MgAl₂GeO₆ (C2/c) by MACE-MPA-0 (machine-learned potential) (remark: without LO-TO splitting) -> ω_max(Γ) 856 cm-1
lead sulfide (Pb₆S₅) (C2/m) by r²SCAN (remark: without LO-TO splitting) -> ω_max(Γ) 227 cm-1
Ba₂CdZnO₂S₂ (P3m1) by PBEsol (remark: without LO-TO splitting) -> ω_max(Γ) 574 cm-1
intermetallic CaRuGa₂ (R3̄m) by PET-MAD-S 1.6 (machine-learned potential) (remark: without LO-TO splitting) -> ω_max(Γ) 222 cm-1